Computed values

Formula  Space group  Case  measured  Theory  Remark  Result
wadsleyite (Mg2SiO4)  Imma  -  formation enthalpy = -3.1715 eV/atom (β, 298 K)  LDA  doubtful: it includes the strain energy of another functional's geometry  formation energy -3.20 eV atom⁻¹
Ti2VSi6(001) surface  C222, #21  d_slab = 12.9 Å  -  r²SCAN  -  ⟨dNN⟩ 2.519 angstrom; distance between the top and bottom atomic planes of the slab 10.89 angstrom; closest atom–atom distance 2.498 angstrom
LiNbO3-type MgTiO3  R3c  Sr substituting for Ti, 1 in 8  -  r²SCAN  -  lattice constant a 5.127 angstrom; c 14.00 angstrom; average of the 3 shortest interatomic distances from the doping site 2.299 angstrom; atomic volume change ΔΩ/Ω0 4.696 %
ZrNbAl4  F-43m, #216  -  -  r2SCAN-L  -  electronic DOS in a window of about ±0.4 eV centered on the Fermi energy 0.421 states/eV per atom
Mg2RuSn(11-20) surface  P63/mmc, #194  d_slab = 9.1 Å  -  PBEsol  -  calculated energy band gap 0.00 eV
Hf2TaS4Se2  P-1, #2  Cl_Se, substitution level 1/8  -  r²SCAN  -  electronic DOS in a window of about ±0.4 eV centered on the Fermi energy 0.285 states/eV per atom
Cs2AgNbS4(010) surface  Fddd, #70  d_slab = 14.1 Å  -  HISS+SOC  -  ionisation energy 5.55 eV
UFe6Ge6  P6/mmm, #191  -  -  rev-vdW-DF2  -  electronic DOS in a window of about ±0.4 eV centered on the Fermi energy 1.266 states/eV per atom; DOS spin polarization near EF -13.44 %; largest atomic spin magnetic moment 1.352 μB
YSc2GaN4  Pm  neutral Y-on-Ga antisite, 32-atom cell, from the pure elements  -  r²SCAN  -  defect formation enthalpy ΔHf -2.80 eV
GaAl3P2As2(11-20) surface  P3m1, #156  d_slab = 5.9 Å  -  HSE06  -  EA 4.28 eV
CuI3  P-1, #2  neutral Va_I (site 1 of 3), cell size N_atoms = 32  -  HSE06  -  electronic DOS in a window of about ±0.4 eV centered on the Fermi energy 0.413 states/eV per atom
BaPt2CuGa4(10-10) surface  R-3m, #166  d_slab = 4.9 Å  -  r²SCAN  -  ⟨dNN⟩ 2.565 angstrom; distance between the top and bottom atomic planes of the slab 5.119 angstrom; closest atom–atom distance 2.389 angstrom
Nb3WAl2C2  P3m1, #156  neutral Va_Al (next to 6 Al and 6 Nb), cell size N_atoms = 32  -  r²SCAN  -  average outward displacement of the defect's nearest neighbors -0.014 angstrom; max. displacement of host atoms 0.076 angstrom
Rh2Co8Pt  C2/m, #12  -  -  MACE-MPA-0 (machine-learned potential)  -  formation energy 0.01 eV atom⁻¹
BaLaAu2Sn2(11-20) surface  P-3m1, #164  d_slab = 4.8 Å  -  r²SCAN  -  electronic DOS in a window of about ±0.2 eV centered on the Fermi energy 0.786 states/eV per atom
RhPt2Cu8  C2/m  (001) surface, 11.1 Å film  -  r2SCAN+rVV10  -  electronic DOS in a window of about ±0.2 eV centered on the Fermi energy 0.464 states/eV per atom